r2SCAN run on rocksalt CHf finished: B_0 = 253 GPa; vs experimental value: bulk modulus 241 GPa (298 K)
MACE-MPA-0 (machine-learned potential) run on Mo3Rh2Pt (space group P-6m2) finished: mean atomic volume = 15.0 Å3/atom